[r²SCAN+rVV10] Si₂₈B₆P₄O₇₅ glass (a borophosphosilicate with Si, B and P in the atomic proportions 14:3:2), reaction B-O + CH3OH → B-OCH3 + H-O of one molecule with one B-O bond, at the TS of one bond taken as typical, 1.36 Å long, attacked B 3-fold coordinated by O, leaving O attached to 1 B and 1 Si at 124° from the bond (remark: the glass is a bond-switching model): net Bader charge of the boron atom under attack = 2.43 e, partial charge (Bader) on the leaving O = -1.50 e, AIM charge on the oxygen atom from the reactant molecule = -1.33 e, Bader charge of the transferred hydrogen = 0.63 e